DFT results

1. monoclinic HfZr2TiN4 [No. 8]: PBE mass density 8.434 g/cm³, avg. NN distance rNN 2.228 Å, cell length a 6.251 Å, lattice parameter b 10.80 Å, cell length c 6.253 Å, cell angle beta (conventional cell) 119.9 deg